Calculated properties

| Compound | Case | Functional | ΔE vs. the undeformed cell [meV atom⁻¹] | Half-trace of the in-plane stress tensor (compression negative) [GPa] |
|---|---|---|---|---|
| 3R-CuYO₂ | biaxially strained by +2% in the (112̄0) plane | DFT-PBEsol | 9.657 | 5.062 |
| beta-TaNO | biaxially strained by +1.6% in the (010) plane | PET-OMAD-S+D3(BJ) (machine-learned potential) | 7.926 | 7.523 |